Calculated properties

Calculations on the gas-phase reaction NbF5(NH3) → NbF5 + NH3 with PBE0-D3(BJ) (remark: not checked against measurements) yield a bond dissociation enthalpy at 298 K of 111.8 kJ mol⁻¹ and a ΔS of reaction at T = 298 K and p = 1 bar of 145 J/(mol K).